DFT results

compound; symmetry; case; functional; remark; theoretical band gap [eV]
Mg2Hg2ZnTe5; R3m; R3m order with 12% unlike pairs; PBEsol; doubtful: the gap is so narrow that the bands may be crossed or inverted; 0.1